First-principles data

CuZrTaSe5 (Cmc2_1) by r²SCAN+rVV10 → volumetric mass density 6.36 g/cm3, cohesive energy Ec 4.99 eV/atom, total density of states (TDOS) at EF 0.117 per eV per atom
MgTeO4 (P2_1/c) by DFT-r2SCAN → volumetric mass density 5.36 g/cm3, decomposition energy ΔEd (compound minus competing phases) -62 meV/atom, cohesive energy Ec 4.33 eV/atom
Ca3Lu6Cu5Si5 (P-6m2) by DFT-r2SCAN → volumetric mass density 6.25 g/cm3, decomposition energy ΔEd (compound minus competing phases) 56 meV/atom, cohesive energy Ec 4.46 eV/atom, total density of states (TDOS) at EF 0.37 per eV per atom
Zr3Ni20P6 (Fm-3m) by DFT-r2SCAN → volumetric mass density 7.95 g/cm3, decomposition energy ΔEd (compound minus competing phases) 30 meV/atom, cohesive energy Ec 5.08 eV/atom, total density of states (TDOS) at EF 0.58 per eV per atom